Calculated properties

crystal & space group & system & functional & remark & result \\
\hline
diamond cubic Si & Fd3̄m & Au–O complex (Au_Si–Oᵢ), charge 0, Cs symmetry, local vibrational mode: the highest of 2, an asymmetric Si-O-Si stretch & r²SCAN & - & share of the mode's kinetic energy (on the defect's O) 0.80; share of the mode's kinetic energy (on a Si 1.62 Å from the defect's O) 0.10; share of the mode's kinetic energy (on a Si 1.63 Å from the defect's O) 0.09; angle of the motion from a ⟨111⟩ direction (for the defect's O) 3 degrees \\
α-GaN & - & B–F complex (B_Ga–F_N), net charge 0 e & r²SCAN & - & Bader charge of N (mean over 3 atoms 1.9 Å from the defect's centre) -1.75 e; Bader charge of Ga (mean over 3 atoms 2.9 Å from the defect's centre) 1.28 e; Bader charge of Ga (mean over 5 atoms 3.1 Å from the defect's centre) 1.60 e; Bader charge of Ga (mean over 3 atoms 3.5 Å from the defect's centre) 1.61 e; Bader charge of N (one atom 3.7 Å from the defect's centre) -1.62 e \\
gaseous Mo(CH3N(CH3)NH)Cl4 & - & - & ωB97M-V//ωB97X-D3(BJ) & - & ground-state spin multiplicity 2 \\
bare cobalt(0001) & - & tricarbonyl(trimethylenemethane)ruthenium adsorbed on a full inhibitor layer of 3-hexyne (bound by hexyne → C6H9* + ½ H2; 3.4 per nm²), 1.47 nm² of surface per supercell & rev-vdW-DF2//r2SCAN+rVV10 & not checked against measurements & molecular adsorption energy (negative if bound) -0.41 eV \\
gaseous AlPhCl & - & name: chloro(phenyl)aluminium & ωB97X-D3(BJ) & - & Al-C distance (center to ligand) 1.952 Å; Al-Cl distance 2.117 Å; C-Al-Cl angle 115 degrees \\
reaction AlH2(acac)* → AlH(acac)* + H* on Al-terminated θ-CuAl2(001) & - & acac: acetylacetonate & RPBE//rev-vdW-DF2 & the surface itself rearranges & activation barrier from the adsorbed reactant 0.71 eV \\
organosilicate glass (SiCOH) with CH2 as a quarter of its bridges (modelled as Si32C16O48H32) & - & reaction Si-C + H2 → Si-H + H-C of one molecule with one Si-C bond, at one 1.87 Å bond picked for a low product, with the attacked Si bonded to 2 O and 2 C, and the leaving C to 2 H and 2 Si at angles of 107°, 111° and 116° to the bond & r2SCAN+rVV10 & barely checked against measurements; the glass is a bond-switching model; other bonds change too; probably about 0.2 eV too low, to judge by coupled cluster on molecules & transition-state energy (relative to the free gas and the empty glass) 2.75 eV; activation barrier (from the molecule's lowest state beside the bond) 2.87 eV \\
bare monoclinic HfO2(-111) & - & reaction AlMe3 → AlMe2* + Me* (dissociative adsorption), 1.31 nm² cell & rev-vdW-DF2//r2SCAN+rVV10 & r2SCAN+rVV10 missed its lab check on barriers & activation barrier (from the adsorbed state) 0.56 eV; transition-state energy (relative to the separated reactants) -1.49 eV; reverse barrier 0.28 eV \\
cubic zinc-blende AlN with 33.3% of the cations substituted by Yb & - & 0 GPa, Al₃₂Yb₁₆N₄₈ quasirandom supercell, single configuration & r²SCAN & not checked against measurements & energy relative to the wurtzite phase 99.7 meV per formula unit \\
monoclinic ZrO₂(1̄11), hydroxylated (4.5 bridging OH per nm²) & - & reaction C6H11O* + H2O → C6H12O + OH* at a full inhibitor layer of 3-hexyne (bound by hexyne + H* → C6H11*; 3.0 per nm²), 1.33 nm² of surface per supercell & ωB97M-V//r2SCAN+rVV10 & r2SCAN+rVV10 missed its lab check on layers' densities and losses; the top comes before the co-reactant splits & activation barrier (from the adsorbed state) 1.57 eV; transition-state energy (relative to the separated reactants) 0.34 eV \\
Mo(110), with half a layer of O in threefold hollows (2×1) & - & C atom (bonded to 3 H and Ga, and to Mo of the surface) of intact adsorbed GaMe3, coverage 0.89 per nm² & RPBE ΔSCF on r2SCAN+rVV10 geometries & not checked against measurements; at best metastable, as a reacted form is lower & core-level C 1s binding-energy shift (relative to C bonded to 3 H and Ga in gaseous GaMe3, after adding the adsorbate-free surface's work function) -1.26 eV \\
CH2C(OH)CHCO adsorbed on Rh(111) & - & - & r2SCAN+rVV10//rev-vdW-DF2 & the same calculation in rev-vdW-DF2 missed its lab check; the slab's lower magnetic state isn't used & adsorption energy (negative if bound) -3.59 eV; formation energy (against CH4(g), H2O(g) and H2(g)) 4.23 eV \\